Simulation summary

Calculations on Hf-site Ca in monoclinic HfO2 in P21/c, #14 (M_tot = 0 μ_B at q = 0, M_tot = 1 μ_B at q = -1, metastable state at q = -1) with HISS (remark: one charge is never the lowest (negative U); the carrier changes its orbital on the way; one vibration describes it poorly; the host also self-traps holes; such barriers missed their lab check, and real ones can be far lower) yield a hole capture barrier Eb (classical, CCD, initial charge state q = -1) of 0.81 eV.